When P2 Pt1 Si2 (C2/c, No. 15) is calculated with r²SCAN, the density is 6.05 g/cm³ and the cohesive energy is 4.74 eV/atom.
When Cu1 Pt2 Sn2 (P-3m1, No. 164) is calculated with r2SCAN+rVV10, the net magnetic moment is 0.0 μB per atom.
When N3 Ta1 Ti2 (P6₃/mmc, No. 194) is calculated with r2SCAN, for the best-conducting or the mean polarisation (remark: above a zero of ε1 at 0.41 eV that is too damped to count), the energy of the lowest plasmon for the best-conducting or the mean polarisation is 15.95 eV.
We ran r2SCAN+U on Fe2 O3 (Imm2, No. 44) and found that its shear modulus is 22 GPa and its Young's modulus is 60 GPa. Experimentally, Fe2 O3 (hematite, R-3c) has a shear modulus of 91 GPa (298 K, isotropic average) and a Young's modulus of 200 GPa (approximate).
When Al1 Cu2 Zn1 (P-3m1, No. 164) is calculated with GGA-PBEsol, the shear modulus is 54 GPa and the Young's modulus is 141 GPa.
We ran HSE on Nb1 O4 Sc1 (I-4m2, No. 119) and found that its formation energy is -3.2 eV per atom.
When Ga2 Hg1 Te2 (R-3m, No. 166) is calculated with r2SCAN+D4, the formation energy is -0.2 eV per atom.
We ran r²SCAN on the (221) Al1 B4 Mg1 surface (Cmmm, No. 65) and found that its work function is 4.3 eV.
We ran r²SCAN on the (110) Co2 P1 surface (Fm-3m, No. 225) (non-spin-polarized) and found that its work function is 4.7 eV.
When Lu2 O4 Sr1 (Cmcm, No. 63) is calculated with an optimally tuned hybrid (PBE-based, with a spin-orbit correction), the computed excess of the least direct gap over the band gap, by the optimally tuned hybrid is 0.12 eV.
We ran Boltzmann equation in r2SCAN+rVV10 on As2 Cd1 (I4₁22, No. 98) and found that its share of the lattice thermal conductivity that is tunnelling between modes at 300 K by the Boltzmann equation in r2SCAN is 2.53 %, its ratio of the lattice thermal conductivity in r2SCAN with dispersion forces at 300 K in the best direction to that in the worst is 2, its lattice thermal conductivity in r2SCAN with dispersion forces at 300 K in the worst direction is 2.72 W/(m K), its mean width of the phonons, as a share of their frequency, in r2SCAN with dispersion forces at 300 K is 1.8 % and its mean lattice thermal conductivity at 300 K by the Boltzmann equation in r2SCAN is 3.65 W/(m K).
When Cs1 O4 Re1 (I4₁/a, No. 88) is calculated with PBE0 (remark: without LO-TO splitting), the highest zone-center phonon frequency is 1031 cm⁻¹.